Calculated properties

monoclinic Cd<sub>3</sub>PI<sub>2</sub>Cl (space group Pm, No. 6)
functional: HSE06
computed band gap: 2.16 eV

tetragonal Ti<sub>4</sub>Sr<sub>3</sub>BaO<sub>12</sub> (space group P4/mmm, No. 123), gap: own, wavelength: 589, thickness: 500
functional: r2SCAN with independent particles and r2SCANh's gap, at 589 nm
refractive index at 589 nm, if that lies below the direct gap: 2.38
birefringence at 589 nm, if that lies below the direct gap: 0.002